Mg1 Mo1 O1 in P4/nmm / r2SCAN / ρ_calc: 6.47 g/cm^3 / decomposition energy (negative if stable): 88 meV/atom / cohesive energy of the solid: 5.29 eV/atom / density of states at the Fermi level: 0.26 per eV per atom
Fr5 In1 Te4 in I222 / r2SCAN+rVV10 / volume per atom: 57 Å³ per atom
SrLa2ZnO5 in P21/c / r2SCAN / magnetic moment per atom: 0.0 μB/atom
Fe1 O4 Ta1 in P2₁/c / r2SCAN+U+rVV10 / volume per atom: 12 Å³ per atom